Calculated properties

LiTlHPO3 [C2] / r2SCAN and r2SCAN+rVV10 (remark: signs depend on the cell's orientation) / ionic contribution to the electro-optic coefficient r43: -3.49 pm/V / ionic contribution to the electro-optic coefficient r22: 1.76 pm/V / ionic contribution to the electro-optic coefficient r32: -0.66 pm/V / ionic contribution to the electro-optic coefficient r52: -0.84 pm/V / ionic contribution to the electro-optic coefficient r12: 0.78 pm/V / ionic contribution to the electro-optic coefficient r41: -0.47 pm/V
chalcopyrite AgAlSe2 [#122], electron transport / PBEsol on HSE06 bands / μ_drift (300 K): 590 cm²/Vs / density-of-states-weighted mobility at 300 K: 41 cm²/Vs / carrier diffusion coefficient at 300 K: 15 cm²/s / carrier momentum relaxation time τm at T = 300 K: 60 fs / percentage of resistivity due to acoustic-phonon scattering, rounded to the nearest 5 percent: 5 / conductivity effective mass m*c at T = 300 K: 0.18 m0